Computed values

At the r²SCAN+rVV10 level, ordered BeTe0.8Se0.2 (I-4) shows a K0 of 64 GPa.
At the DFT-PBEsol level, Dy1 Li2 Pt2 Rh1 (P-3m1) shows a K0 of 116 GPa.
According to r²SCAN+rVV10, Ca2InS3 (P-3m1) has a K0 of 60 GPa.
According to r²SCAN+rVV10, alpha-LiAlO2 has a K0 of 159 GPa.